Calculated properties

Q: What does r2SCAN with HSE06 band edges give for a Vac_O center in 3R-InAgO2 (remark: further charges may be stable)?
A: The unpaired electrons (charge +1) is 1 and the unpaired electrons (charge 0) is 0.00.

Q: What does r2SCAN with HSE06 band edges give for a Vac_Mg center in cubic Mg3N2?
A: The unpaired electrons (charge +4) is 0.00, the unpaired electrons (charge +3) is 1, the unpaired electrons (charge +1) is 1, the unpaired electrons (charge 0) is 2, the unpaired electrons (charge -1) is 1 and the unpaired electrons (charge -2) is 0.00.

Task: estimate the r2SCAN with HSE06 band edges result for a Ni_Al center in AlAg2BS4 (space group I-4).
Answer: unpaired electrons (charge +1) 4, unpaired electrons (charge 0) 3, unpaired electrons (charge -1) 2 and unpaired electrons (charge -2) 1

Task: estimate the r2SCAN with HSE06 band edges result for a Cd_Mg center in CdMg4S5 (space group I-4m2) (4e (0, 0, 0.2)).
Answer: unpaired electrons (charge +1) 1 and unpaired electrons (charge 0) 0.00

Q: What does r2SCAN with HSE06 band edges give for interstitial Ba in Ba2Nb2O7 (space group Cmc21)?
A: The unpaired electrons (charge +2) is 0.00, the unpaired electrons (charge +1) is 1 and the unpaired electrons (charge 0) is 0.00.

Task: estimate the r2SCAN with HSE06 band edges result for a Vac_O center in Ti4SrBa3O12 (space group I4mm) (direct coordinates 0.25 0.25 0.48, Wyckoff symbol 8c) (remark: further charges may be stable; By its imaginary polar vibration the perfect crystal would distort at 0 K, and these numbers are for the undistorted form).
Answer: unpaired electrons (charge +2) 0.00 and unpaired electrons (charge +1) 1

Task: estimate the r2SCAN with HSE06 band edges result for a Sb_Sn center in Sn2Zn2AsP3 (space group C2).
Answer: unpaired electrons (charge +1) 0.00 and unpaired electrons (charge 0) 1

Task: estimate the r2SCAN+rVV10 with HSE06 band edges result for a Li_In center in β-NaFeO2-type InLiSe2.
Answer: unpaired electrons (charge 0) 0.00, unpaired electrons (charge -1) 1 and unpaired electrons (charge -2) 0.00

Task: estimate the r2SCAN with HSE06 band edges result for a H_i center in β-Mo2NdRbO8.
Answer: unpaired electrons (charge +1) 0.00, unpaired electrons (charge 0) 1 and unpaired electrons (charge -1) 0.00

Q: What does r2SCAN with HSE06 band edges give for a C_O center in alpha-AlAgO2?
A: The unpaired electrons (charge +1) is 3, the unpaired electrons (charge 0) is 2 and the unpaired electrons (charge -1) is 1.

Q: What does r2SCAN with HSE06 band edges give for Ti on Al's site in Al2S3 (space group I41/amd) (site 16h at 0 0.02 0.67)?
A: The unpaired electrons (charge +1) is 0.00, the unpaired electrons (charge 0) is 1 and the unpaired electrons (charge -1) is 2.

Q: What does r2SCAN with HSE06 band edges give for a Mg_Ga center in Ga3LaCaS7 (space group P2_1) (crystallographic site 2a located at 0.51, 0.15, 0.76)?
A: The unpaired electrons (charge +1) is 0.00, the unpaired electrons (charge 0) is 1 and the unpaired electrons (charge -1) is 0.00.

Task: estimate the r2SCAN with HSE06 band edges result for Si on Li's site in Li2CdSiS4 (space group Pmn21).
Answer: unpaired electrons (charge +3) 0.00, unpaired electrons (charge +1) 0.00, unpaired electrons (charge 0) 1 and unpaired electrons (charge -1) 0.00

Q: What does r2SCAN+rVV10 with HSE06 band edges give for Cl on O's site in PtO2 (space group P63mc) (site 2b at 1/3 2/3 0.39) (remark: further charges may be stable)?
A: The unpaired electrons (charge +1) is 0.00 and the unpaired electrons (charge 0) is 1.

Task: estimate the r2SCAN+rVV10 with HSE06 band edges result for a Si_Al center in Al2CuAgTe4 (space group I-42m).
Answer: unpaired electrons (charge +1) 0.00, unpaired electrons (charge 0) 1 and unpaired electrons (charge -1) 0.00

Task: estimate the r2SCAN with HSE06 band edges result for Na on Ba's site in KBaYSi2O7 (space group P21/c) (remark: further charges may be stable).
Answer: unpaired electrons (charge 0) 1 and unpaired electrons (charge -1) 0.00